{"compound": "bare Si(100) p(2×2) surface with tilted dimers", "system": "Cl atom (in Cl3Mo; bonded to Mo) of reacted MoCl5 (split into Cl3Mo (on Si) and 2 × Cl (on Si)), coverage = 0.85/nm2", "method": "r²SCAN+rVV10", "remark": "other products may be lower", "bond length Cl-Mo [Å]": 2.27, "height above the adsorbate-free surface's top heavy atom [Å]": 3.5}
{"compound": "GaN(10-10), with one F on each top Ga and one H on each top N", "system": "Cl atom (in Cl2MoO2; bonded to Mo; one of 2 alike) of reacted MoO2Cl2 (turned into Cl2FMoO2 (with F from the slab, on F and Ga)), coverage = 1.01/nm2", "method": "r²SCAN+rVV10", "remark": "other products may be lower", "bond length Cl-Mo [Å]": 2.36, "height above the adsorbate-free surface's top heavy atom [Å]": 1.4}
{"compound": "AlN(10-10), with one OH on each top Al and one H on each top N", "system": "Cl atom (bonded to Mo; one of 2 alike) of intact adsorbed MoO2Cl2, coverage 1.08 per nm²", "method": "r²SCAN+rVV10", "remark": "the surface is metastable, as it has a lower form", "bond length Cl-Mo [Å]": 2.36, "height above the adsorbate-free surface's top heavy atom [Å]": 1.3}